theta-alumina, nitrogen substitutional on oxygen complexed with a nitrogen substitutional on oxygen (NO–NO), charge +1, spin 1/2, on the O site with 3 Al at a mean 1.79 Å and the O site with 3 Al at a mean 1.79 Å, about C2h symmetry, nucleus: O with 4 Al at 1.76 to 2.00 Å, 2.61 Å from the atom with the most spin, mean of 4 alike by HSE06 (remark: this charge is never the stable one) → ¹⁷O HFC principal value A_ii (lowest in magnitude) 0.83 MHz, intermediate-magnitude principal value of the ¹⁷O hyperfine tensor 2.46 MHz, ¹⁷O A-tensor eigenvalue of largest magnitude 3.02 MHz, core-polarization contribution to the ¹⁷O isotropic hyperfine coupling constant 0.34 MHz